crystal & case & theory & remark & energy to press the molecule through the layer, relative to the gas [eV] \\
\hline
Al(CH3)3 on Al-terminated γ-TiAl(110) with 6.6 I nm⁻² preadsorbed & in-plane cell area 1.37 nm² & optB88-vdW//rev-vdW-DF2 & may include a further rebuilding of the surface; a rough estimate, and no saddle & 2.00 \\
SiH3N(CH3)2 adsorbed on a silicon-terminated Mo3Si(110) slab precovered with 5.9 iodine atoms per nm² & in-plane cell area 1.35 nm² & RPBE//rev-vdW-DF2 & a rough estimate, and no saddle; the path's top lies elsewhere & 2.33 \\
SiH3N(CH3)2 adsorbed on Si-terminated CoSi2(111) precovered with 3.4 acac per nm² & 1.49 nm² cell, acac: acetylacetonate & r2SCAN+rVV10//rev-vdW-DF2 & the layer has a lower arrangement that the search missed; a rough estimate, and no saddle; the path's top lies elsewhere & 0.60 \\
Al(C2H5)3 adsorbed on Al-terminated θ-CuAl2(001) precovered with 3.3 (Cp) per nm² & in-plane cell area 1.83 nm² & optB88-vdW//rev-vdW-DF2 & a rough estimate, and no saddle; the path's top lies elsewhere & 0.64 \\
adsorbed TiBr4 on the Si-terminated (111) surface of C54-phase TiSi2 at a N(CH3)2 precoverage of 3.7 nm⁻² & in-plane cell area 1.36 nm² & rev-vdW-DF2 & a rough estimate, and no saddle; the path's top lies elsewhere & 0.41 \\